First-principles data

Hf on Si's site near the interface of pseudomorphic Si0.75Ge0.25 on Si(001), 2.1 Å from interface 1 on the Si0.75Ge0.25 side, site with 4 Si neighbors / HSE (remark: one site in one model) / net magnetic moment (spin only) in charge state +2 0.00 Bohr magnetons / distance from the Hf atom to its nearest bonded neighbor, Si, in the +2 charge state 2.569 Å / q_IAO(Hf), charge state +2 0.58 e
O dangling bond (backed by one Si) with added OH near the interface of SiO2 on Si0.75Ge0.25(001) strained to Si, in the amorphous SiO2, 5.4 Å away from interface 1 / HSE (remark: one site in one model) / net magnetic moment (spin only) in charge state 0 0.00 Bohr magnetons